[PET-MAD-S 1.6+D3(BJ) (machine-learned potential)] ordered In0.5Ga0.5S (R3m): GH = 20.43 GPa, polycrystalline Young's modulus (Hill) = 51.40 GPa, C11 = 95.55 GPa, C12 = 31.23 GPa, C13 = 13.10 GPa, C33 = 43.32 GPa
[PET-MAD-S 1.6 (machine-learned potential)] CaSi6N8 (Imm2): GH = 97.69 GPa, polycrystalline Young's modulus (Hill) = 236.7 GPa, νH = 0.212, polycrystalline longitudinal sound velocity = 9.373 km s⁻¹, vt (polycrystal) = 5.668 km s⁻¹, elastic Debye temperature θD = 822.3 K
[GFN1-xTB (tight binding)] GaAl2PAs2 (Cm): GH = 32.47 GPa, polycrystalline Young's modulus (Hill) = 83.58 GPa, νH = 0.287, Vickers hardness predicted by an empirical model = 4.904 GPa, polycrystalline longitudinal sound velocity = 5.335 km s⁻¹, vt (polycrystal) = 2.917 km s⁻¹
[r2SCAN+rVV10] MgZnHf2O6 (R3): GH = 68.28 GPa, polycrystalline Young's modulus (Hill) = 180.8 GPa, C11 = 314.1 GPa, C12 = 157.8 GPa, C13 = 96.36 GPa
[EAM (force field)] CoFe2Ni (P4/mmm): GH = 45.84 GPa, polycrystalline Young's modulus (Hill) = 124.1 GPa, C11 = 154.7 GPa, C12 = 136.0 GPa, C13 = 129.5 GPa, C33 = 168.5 GPa
[PET-OMAD-S (machine-learned potential)] ordered Cs0.5Rb0.5Au (Fm-3m): GH = 8.20 GPa, polycrystalline Young's modulus (Hill) = 20.98 GPa, C11 = 23.97 GPa, C12 = 11.85 GPa, C44 = 10.03 GPa, νH = 0.280
[SevenNet-0 (machine-learned potential)] ScTi2BiO6 (R3) (remark: doubtful: it relaxed to a cell whose proportions differ from the given one's by over 8%): GH = 45.30 GPa, polycrystalline Young's modulus (Hill) = 122.5 GPa, C11 = 215.8 GPa, C12 = 125.2 GPa, C13 = 102.3 GPa, C33 = 168.3 GPa
[MACE-MPA-0 (machine-learned potential)] RuCo2PtSi8 (P2/m): GH = 32.81 GPa, polycrystalline Young's modulus (Hill) = 92.32 GPa, νH = 0.407, polycrystalline longitudinal sound velocity = 5.816 km s⁻¹, vt (polycrystal) = 2.307 km s⁻¹, elastic Debye temperature θD = 320.4 K
[PET-OMat-S (machine-learned potential)] Mn3Zn2In (P4/mmm): GH = 42.09 GPa, polycrystalline Young's modulus (Hill) = 108.0 GPa, C11 = 136.4 GPa, C12 = 42.48 GPa, C13 = 74.86 GPa, C33 = 90.79 GPa
[PET-OMat-S (machine-learned potential)] ZrWO5 (Pm): GH = 57.01 GPa, polycrystalline Young's modulus (Hill) = 144.1 GPa, νH = 0.264, polycrystalline longitudinal sound velocity = 5.507 km s⁻¹, vt (polycrystal) = 3.121 km s⁻¹, elastic Debye temperature θD = 424.8 K
[LDA] Ta2NbN3 (R32): GH = 255.9 GPa, polycrystalline Young's modulus (Hill) = 624.5 GPa, C11 = 674.0 GPa, C12 = 230.5 GPa, C13 = 167.7 GPa, C33 = 875.9 GPa
[MACE-MPA-0 (machine-learned potential)] CaSrHf2O6 (Pmm2): GH = 57.55 GPa, polycrystalline Young's modulus (Hill) = 151.6 GPa, νH = 0.317, polycrystalline longitudinal sound velocity = 5.620 km s⁻¹, vt (polycrystal) = 2.910 km s⁻¹, elastic Debye temperature θD = 400.6 K